First-principles data

Crystal	System	Method	Remark	Result
low-density amorphous InGaZnO4 (5.53 g/cm³)	11 O atoms (those within 4 Å of the defect) at interstitial H (charge -1; as H on metal; nearest metals Ga at 1.6 Å, Zn at 1.7 Å, Ga at 3.1 Å, Ga at 3.1 Å and Ga at 3.1 Å)	DFT (r2SCAN)	not checked against measurements; a learned potential made the glass; usually not the lowest form at this charge; without the cell's charged background, about 0.2 eV higher per unit of positive charge	initial-state contribution to the mean oxygen 1s binding-energy shift from the same atoms in the absence of the defect -0.06 eV
amorphous 3:2:1 indium-gallium-zinc oxide	13 O atoms (those within 4 Å of the defect) at an O vacancy holding one H (charge -1; as H on metal; the missing O was bonded to 3 In and 1 Ga; nearest metals Ga at 1.6 Å, In at 1.7 Å, In at 2.3 Å, In at 2.5 Å and Ga at 3.7 Å)	DFT (r2SCAN)	not checked against measurements; a learned potential made the glass; it may ionize in a larger cell; metals trap two of the electrons, and in HSE06 such forms are almost never as stable as charge +1; without the cell's charged background, about 0.2 eV higher per unit of positive charge	initial-state contribution to the mean oxygen 1s binding-energy shift from the same atoms in the absence of the defect -0.18 eV
amorphous 2:1:1 indium-gallium-zinc oxide	13 non-hydroxyl O atoms (those within 4 Å of the defect) at interstitial H (charge -1; as a hydroxyl; nearest metals Zn at 2.1 Å, Zn at 2.3 Å, Ga at 2.3 Å, In at 2.7 Å and In at 3.0 Å)	DFT (r2SCAN)	not checked against measurements; a learned potential made the glass; it may ionize in a larger cell; metals trap two of the electrons, and in HSE06 such forms are almost never as stable as charge +1; without the cell's charged background, about 0.2 eV higher per unit of positive charge	initial-state contribution to the mean oxygen 1s binding-energy shift from the same atoms in the absence of the defect -0.13 eV
amorphous 1:4:1 indium-gallium-zinc oxide	13 O atoms (those within 4 Å of the defect) at an O vacancy holding one H (charge +1; as H on metal; the missing O was bonded to 3 Ga; nearest metals Ga at 1.8 Å, Ga at 2.0 Å, Ga at 2.2 Å, Ga at 3.1 Å and Zn at 3.1 Å)	DFT (r2SCAN)	not checked against measurements; a learned potential made the glass; without the cell's charged background, about 0.2 eV higher per unit of positive charge	initial-state contribution to the mean oxygen 1s binding-energy shift from the same atoms in the absence of the defect 0.16 eV
amorphous 2:3:1 indium-gallium-zinc oxide	11 non-hydroxyl O atoms (those within 4 Å of the defect) at interstitial H (charge -1; as a hydroxyl; nearest metals Zn at 2.4 Å, In at 2.5 Å, In at 2.5 Å, In at 2.6 Å and In at 2.9 Å)	DFT (r2SCAN)	not checked against measurements; a learned potential made the glass; metals trap two of the electrons, and in HSE06 such forms are almost never as stable as charge +1; includes a lasting rearrangement of the glass; without the cell's charged background, about 0.2 eV higher per unit of positive charge	initial-state contribution to the mean oxygen 1s binding-energy shift from the same atoms in the absence of the defect -0.09 eV
amorphous gallium-zinc oxide (5:1 Ga:Zn)	14 O atoms (those within 4 Å of the defect) at an O vacancy (charge 0; the missing O was bonded to 3 Ga; nearest metals Ga at 1.6 Å, Ga at 1.6 Å, Ga at 2.3 Å, Ga at 3.3 Å and Ga at 3.7 Å)	DFT (r2SCAN)	not checked against measurements; a learned potential made the glass	initial-state contribution to the mean oxygen 1s binding-energy shift from the same atoms in the absence of the defect 0.03 eV
amorphous 1:3:2 indium-gallium-zinc oxide	20 non-hydroxyl O atoms (those within 4 Å of the defect) at an O vacancy holding two H (charge +2; as one H on metal and a hydroxyl; the missing O was bonded to 2 In and 1 Ga; nearest metals Ga at 1.9 Å, In at 2.1 Å, In at 2.2 Å, Ga at 3.2 Å and Ga at 3.2 Å)	DFT (r2SCAN)	not checked against measurements; a learned potential made the glass; without the cell's charged background, about 0.2 eV higher per unit of positive charge	initial-state contribution to the mean oxygen 1s binding-energy shift from the same atoms in the absence of the defect 0.33 eV
amorphous 3:1:1 indium-gallium-zinc oxide	21 O atoms (those within 4 Å of the defect) at an O vacancy holding one H (charge +1; as H on metal; the missing O was bonded to 1 In and 3 Zn; nearest metals Zn at 2.0 Å, Zn at 2.1 Å, Zn at 2.4 Å, In at 2.5 Å and In at 3.0 Å)	DFT (r2SCAN)	not checked against measurements; a learned potential made the glass; without the cell's charged background, about 0.2 eV higher per unit of positive charge	initial-state contribution to the mean oxygen 1s binding-energy shift from the same atoms in the absence of the defect 0.17 eV
amorphous In-Ga-Zn oxide (In:Ga:Zn = 1:2:1)	99 O atoms, defect-free, quenched sample 4	DFT (r2SCAN)	not checked against measurements; a learned potential made the glass	mean initial-state O 1s core-level shift (CLS) of the 18 sites with 2 Ga and 1 Zn nearest neighbours, relative to the mean binding energy of all O sites -0.01 eV; average initial-state O 1s binding energy shift of the 8 atoms coordinated by 3 Ga, relative to the average over all O atoms 0.41 eV; mean initial-state O 1s core-level shift (CLS) of the 4 sites with 1 Ga and 2 Zn nearest neighbours, relative to the mean binding energy of all O sites -0.37 eV; mean initial-state O 1s core-level shift (CLS) of the 6 sites with 2 In and 1 Ga nearest neighbours, relative to the mean binding energy of all O sites -0.18 eV; average initial-state O 1s binding energy shift of the 8 atoms coordinated by 2 In, 1 Ga and 1 Zn relative to the overall O average 0.11 eV; mean initial-state O 1s core-level shift (CLS) of the 3 sites with 2 In and 1 Zn nearest neighbours, relative to the mean binding energy of all O sites -0.34 eV
amorphous 5:1:3 indium-gallium-zinc oxide	12 O atoms (those within 4 Å of the defect) at an O vacancy (charge +2; the missing O was bonded to 2 In and 2 Zn; nearest metals Zn at 2.3 Å, In at 2.6 Å, Zn at 2.8 Å, In at 2.8 Å and Ga at 3.1 Å)	DFT (r2SCAN)	not checked against measurements; a learned potential made the glass; includes a lasting rearrangement of the glass; without the cell's charged background, about 0.2 eV higher per unit of positive charge	initial-state contribution to the mean oxygen 1s binding-energy shift from the same atoms in the absence of the defect 0.16 eV
amorphous In-Ga-Zn oxide (In:Ga:Zn = 2:2:1)	10 non-hydroxyl O atoms (those within 4 Å of the defect) at interstitial H (charge -1; as a hydroxyl; nearest metals Zn at 2.6 Å, In at 2.7 Å, In at 2.8 Å, In at 3.0 Å and Ga at 3.2 Å)	DFT (r2SCAN)	not checked against measurements; a learned potential made the glass; metals trap two of the electrons, and in HSE06 such forms are almost never as stable as charge +1; includes a lasting rearrangement of the glass; without the cell's charged background, about 0.2 eV higher per unit of positive charge	initial-state contribution to the mean oxygen 1s binding-energy shift from the same atoms in the absence of the defect -0.30 eV
amorphous 3:1:2 indium-gallium-zinc oxide	11 O atoms (those within 4 Å of the defect) at an O vacancy (charge +2; the missing O was bonded to 1 In, 1 Ga and 2 Zn; nearest metals Ga at 1.9 Å, In at 2.4 Å, Zn at 2.4 Å, Zn at 2.9 Å and Zn at 3.0 Å)	DFT (r2SCAN)	not checked against measurements; a learned potential made the glass; includes a lasting rearrangement of the glass; without the cell's charged background, about 0.2 eV higher per unit of positive charge	initial-state contribution to the mean oxygen 1s binding-energy shift from the same atoms in the absence of the defect 0.14 eV
amorphous 10:1:1 indium-gallium-zinc oxide	21 O atoms (those within 4 Å of the defect) at an O vacancy holding two H (charge 0; as two H on metals; the missing O was bonded to 3 In and 1 Zn; nearest metals In at 2.1 Å, In at 2.2 Å, Zn at 2.3 Å, In at 3.1 Å and In at 3.2 Å)	DFT (r2SCAN)	not checked against measurements; a learned potential made the glass	initial-state contribution to the mean oxygen 1s binding-energy shift from the same atoms in the absence of the defect -0.21 eV